Task: estimate the r2SCAN+rVV10 result for C16H22CdN4O8 [P-1, no. 2].
Answer: hole effective mass mh* at 11° from the b* axis 1.8 mₑ and hole eff. mass (2° from a) 2.4 mₑ

Task: estimate the r2SCAN+rVV10 result for SnTl2Te3 [Pnma, no. 62].
Answer: Te 5s PDOS per atom integrated over occupied states 1.8, Te 5s-band center vs. VBM (occupied states) -10.77 eV, Te 5p PDOS per atom integrated over occupied states 4.3 and Te 5p-band center vs. VBM (occupied states) -2.17 eV

Task: estimate the r²SCAN result for ScCuSrTeS2 [Cmcm, no. 63].
Answer: V/N 24.0 Å³/atom

Q: What does r2SCAN+rVV10 give for ZnCdSe2 [Pnma, no. 62]?
A: The electron band mass is 0.12 mₑ.

Q: What does r2SCAN+U give for Cr3Ba5O12F [P6_3, no. 173]?
A: The nearest-neighbour bond length d(Cr–O) is 1.69 Å, the nearest-neighbour bond length d(Ba–F) is 2.59 Å and the nearest-neighbour bond length d(Ba–O) is 2.66 Å.

Q: What does r²SCAN give for SnGaPd4Mn2 [R-3m, no. 166]?
A: The Re(ε) at 633 nm is -4.7 and the ε2 at 633 nm is 7.9.

Task: estimate the r2SCAN+rVV10 result for TiNbTe4 [P2/m].
Answer: bulk elastic modulus 32 GPa

Q: What does r2SCAN+U shifted to the HSE06 gap give for CsSrFeF6 [Imma]?
A: The direct-transition absorption onset at α = 1 × 10⁴ cm⁻¹ is 5.70 eV, the computed absorption edge offset above Eg is 0.83 eV, the direct-transition absorption onset at α = 10 × 10⁴ cm⁻¹ is 6.28 eV, the 589 nm absorption coefficient due to k-conserving transitions is 0.00 per μm and the limiting efficiency of a 0.5-micrometre-thick solar cell based on the direct absorption spectrum is 0.0 %.

Task: estimate the r²SCAN result for PdNiBa2N [P4/mmm, no. 123].
Answer: electronic DOS at the Fermi energy 0.35 per eV per atom

Task: estimate the r²SCAN result for AuAgPd2Ca4 [R-3m, no. 166].
Answer: Pd 4d PDOS per atom integrated over occupied states 9.7, barycentre of the filled part of the Pd 4d band referenced to the Fermi energy -2.76 eV, Ag 4d PDOS per atom integrated over occupied states 9.9, barycentre of the filled part of the Ag 4d band referenced to the Fermi energy -5.24 eV, Au 5d PDOS per atom integrated over occupied states 9.8 and barycentre of the filled part of the Au 5d band referenced to the Fermi energy -4.95 eV

Task: estimate the HSE06 result for PbLiRbF6 [P-31c, no. 163].
Answer: computed smallest direct gap 5.71 eV, computed fundamental gap including spin–orbit effects 5.71 eV and computed smallest direct gap including spin–orbit coupling (SOC) 5.72 eV

Q: What does r²SCAN give for RaBi6O4(PO4)4 [P-1]?
A: The nearest-neighbour bond length d(P–O) is 1.53 Å, the nearest-neighbour bond length d(Bi–O) is 2.14 Å and the nearest-neighbour bond length d(Ra–O) is 2.75 Å.